Mn3Ge (Pm-3m), ε_[001] = -1.5%, uniaxial / DFT (LDA) / net spin moment: 1.2 μ_B/atom [lab value: unstrained Mn3Ge (D0_22, I4/mmm): saturation moment per atom 0.23 μB (298 K, composition Mn3.4Ge)]
Pt5Ni3 (P4/mmm), FM / DFT-r2SCAN / net spin moment: 0.6 μ_B/atom